Simulation summary

- intermetallic Ag12Au3In [P4/mmm, no. 123]: r2SCAN meta-GGA Re ε_r at 633 nm wavelength -19, imaginary permittivity ε″ at 633 nm 4.9
- Rb3NpO4 [P2/c]: r²SCAN+U energy above the ground-state hull 0.0 meV per atom, mass density 5.77 g/cc